| crystal | space group | system | theory | result |
|---|---|---|---|---|
| CaMgF4 | #65 | +2.4% uniaxial strain along [100] | DFT (LDA) | energy relative to the unstrained structure 3.076 meV atom⁻¹; σ (uniaxial, tension positive) 3.383 GPa |
| ordered GaAs0.625Sb0.375 | #8 | +0.5% uniaxial strain along [001] | PET-OMAD-S (machine-learned potential) | energy relative to the unstrained structure 0.161 meV atom⁻¹; σ (uniaxial, tension positive) 0.420 GPa |
| ordered Mg0.25Zn0.75O | #8 | -3% biaxial strain in the (100) plane | DFT-PBE | average volume per atom 12 A^3/atom |
| MgIn2HfO6 | P-3m1 | - | DFT-r2SCAN | average volume per atom 13 A^3/atom |